{"compound": "Q³ α-cristobalite SiO₂(101) surface (4.9 SiOH nm⁻²)", "system": "band of the O-H stretch of weakly hydrogen-bonded OH bonded to Si (the higher in wavenumber of 2 such; one mode per cell) at the reacting site before the step O-SiMe3* + Sn(NMe2)4 → O-Sn(NMe2)3* + SiMe3(NMe2) (earlier: SiMe3(NMe2) binds at O-H and loses NMe2 as HNMe2), simulation cell of 1.6 nm²", "method": "r²SCAN+rVV10", "remark": "such values missed their lab check in r2SCAN+rVV10", "ν̃_harm [1/cm]": 3760, "harmonic vibrational frequency upon H-to-D isotopic substitution [1/cm]": 2739}
{"compound": "freestanding ZrO₂ membrane with (101) faces and 6 cation layers, derived from the tetragonal P42/nmc polymorph", "system": "bare slab with 2 Dy replacing Zr in the second cation layer and 1 oxygen vacancy per 45 Å² in-plane cell, indices in the 3.6 × 3.6 × 5.2 Å basis", "method": "r²SCAN on r²SCAN+rVV10 geometries", "remark": "the same calculation in r2SCAN+rVV10 missed its lab check; the doped film is only metastable with the dopants in the middle", "segregation energy of Dy from the film's middle, negative if favorable [eV per Dy]": -0.444}
{"compound": "diffusion of the pair of substitutional S and a vacancy on Si sites along the (211) twin boundary in C11b MoSi2", "method": "PBEsol", "remark": "not checked against measurements", "energy of the defect at the boundary minus that of the same defect in bulk MoSi₂ [eV]": -1.16}
{"compound": "otherwise clean germanium (001)-(2×1) surface", "system": "reaction Al(CH3)2* → AlCH3* + CH3* (decomposition of an adsorbed fragment; the group's CH3 moves to a surface Ge atom that is three or more bonds from its site, and its Al atom bonds to a surface Ge atom that is two bonds from its site) at the two atoms of one dimer (Ge-Al(CH3)2 and Ge-CH3), surface supercell of 2.56 nm²", "method": "rev-vdW-DF2//r²SCAN+rVV10", "remark": "not checked against measurements", "ΔE to the best-site product found [eV]": -0.43}
{"compound": "elementary step SiH₄* → SiH₃* + H* on the Si termination of NbSi₂(10-12) at 5.2 nm⁻² I precoverage", "system": "A = 1.53 nm²", "method": "harmonic transition-state theory on optB88-vdW//rev-vdW-DF2", "remark": "the same calculation in rev-vdW-DF2 missed its lab check on clean surfaces' barriers; the layer rearranges into a higher form than its reference, and a lower one may exist; an adsorbed state may be short-lived; the surface itself rearranges", "log10 of the site-normalized backward rate constant in s⁻¹ at unit coverages, 300 °C": 5.2}
{"compound": "amorphous Ga-Zn-O with Ga:Zn = 2:1", "system": "Zn atom (bonded to 3 O at 1.83 to 1.90 Å), pristine structure from quench run 6", "method": "LAK on r²SCAN geometries", "remark": "such values missed their lab check; a learned potential made the glass", "⁶⁷Zn quadrupolar coupling constant C_Q [MHz]": 61.0}
{"compound": "hexagonal TaB₂", "space_group": "P6/mmm", "system": "fluorine hopping between interstitial positions, at the top of the highest barrier on the 3D diffusion pathway, 2 B neighboring F", "method": "r2SCAN", "remark": "the real crystal is probably full of vacancies, unlike this ideal one", "partial charge on fluorine from Bader analysis [e]": -1.03, "F Bader volume [Å3]": 7.5}
{"compound": "amorphous Ga-Zn-O with Ga:Zn = 1:2", "system": "Zn atom (bonded to 4 O; 3.90 Å from the defect) at an O vacancy holding one H (charge +1; as H on metal; the missing O was bonded to 1 Ga and 3 Zn; nearest metals Zn at 1.7 Å, Zn at 2.3 Å, Zn at 2.5 Å, Zn at 2.6 Å and Ga at 3.3 Å)", "method": "r2SCAN", "remark": "such values missed their lab check; a learned potential made the glass; includes a lasting rearrangement of the glass", "⁶⁷Zn quadrupolar coupling constant C_Q [MHz]": -37.6, "η (EFG)": 0.88}